hybrid DFT (HSE06) run on ZnY6Ge2S14(10-10) (space group P3, No. 143), top layer S, then S and Y, from the bulk band edges finished: ionisation energy = 6.56 eV
hybrid DFT (HSE06) run on AgCrHfS4 (space group Imma), (001) surface, ending in 2 S over 2 Hf, from the bulk band edges finished: ionisation energy = 6.18 eV
DFT (r2SCAN) run on KAsF6 (potassium hexafluoroarsenate(V)) (space group R-3m, No. 166), (10-10) surface, top layer F (out of 3 F), then 2 F (out of 3 F) and KAs, from the bulk band edges finished: ionisation energy = 10.06 eV
DFT (r2SCAN) run on SnSrSiS4(011) (space group P21/m, No. 11), top layer SnS2, then SrS, from the bulk band edges finished: ionisation energy = 5.75 eV
hybrid DFT (HSE06) run on MgSrSi(100) (space group Pnma, No. 62), top layer Sr, then Mg, from the bulk band edges finished: ionisation energy = 1.88 eV
DFT (r2SCAN) run on La6ZnGe2S14 (space group P3), (10-10) surface, ending in half a plane of Zn over S, from the bulk band edges finished: ionisation energy = 5.42 eV
hybrid DFT (HSE06) run on half-Heusler PdYSb(111), top layer Sb, then Pd, from the bulk band edges finished: ionisation energy = 5.03 eV
r2SCAN+rVV10 run on C7H8CuIN2O(001) (space group P-1, No. 2), top layer H, then H (out of CH), half a plane of C, C (out of CH), 2 H, C and H, from the bulk band edges finished: ionisation energy = 3.84 eV
hybrid DFT (HSE06) run on MoBaOF4(001) (space group Pbcm, No. 57), top layer F, then BaMoF2, from the bulk band edges finished: ionisation energy = 5.58 eV
hybrid DFT (HSE06) run on ScGd3O6(11-20) (space group R-3, No. 148), top layer half a plane of Gd, then O, from the bulk band edges finished: ionisation energy = 4.24 eV
hybrid DFT (HSE06) run on ZnTiN2 (space group I-42d), (110) surface, ending in ZnTiN2 over ZnTiN2, from the bulk band edges finished: ionisation energy = 5.20 eV
DFT (r2SCAN) run on RuBiCaO6(2-1-12) (space group P-31c, No. 163), top layer O, then half a plane of CaO2 and O, from the bulk band edges finished: ionisation energy = 6.13 eV
r2SCAN+U run on MgNiO3 (space group R-3), (0001) surface, ending in Mg over 3 O, from the bulk band edges finished: ionisation energy = 8.39 eV
hybrid DFT (HSE06) run on CrPS4 (chromium phosphorus tetrasulfide) (space group C2/m, No. 12), (001) surface, top layer 2 S, then S, from the bulk band edges finished: ionisation energy = 6.67 eV
r2SCAN+U run on MoNbO4(111) (space group Cmmm, No. 65), top layer 2 O, then NbMo, from the bulk band edges finished: ionisation energy = 5.24 eV
DFT (r2SCAN) run on Ba5Mo2N7 (space group P-1), (111) surface, ending in Ba over Ba, N, N, N, 2 Ba, BaN, N, N and Mo, from the bulk band edges (remark: The ionisation energy lies outside the usual range, so it may be wrong) finished: ionisation energy = 1.26 eV
DFT (r2SCAN) run on CuInSeS (space group I212121), (101) surface, ending in S over In, from the bulk band edges finished: ionisation energy = 5.33 eV
DFT (r2SCAN) run on Cu2AgPS4(112) (space group I-42m, No. 121), top layer S, then AgCu2P, from the bulk band edges finished: ionisation energy = 5.83 eV
DFT (r2SCAN) run on WYB4(211) (space group Pbam, No. 55), top layer WYB4, then WYB4, from the bulk band edges finished: ionisation energy = 4.28 eV
DFT (r2SCAN) run on Ba2UO2(PO4)2 (space group P-1), (111) surface, ending in 2 O over 4 O, from the bulk band edges finished: ionisation energy = 7.17 eV
DFT (r2SCAN) run on AuLiS(111) (space group Fddd, No. 70), top layer half a plane of Au, then Li, from the bulk band edges finished: ionisation energy = 5.15 eV
DFT (r2SCAN) run on Ag2Mo2O7 (disilver dimolybdate) (space group P-1, No. 2), (001) surface, top layer Ag, then O, from the bulk band edges finished: ionisation energy = 5.99 eV
hybrid DFT (HSE06) run on ScRhZn4 (space group F-43m), (100) surface, ending in half a plane of Rh over 2 Zn, from the bulk band edges finished: ionisation energy = 4.28 eV
DFT (r2SCAN) run on Sc2W3O12 (space group Pbcn), (010) surface, ending in 4 O over W and 2 W, from the bulk band edges finished: ionisation energy = 10.11 eV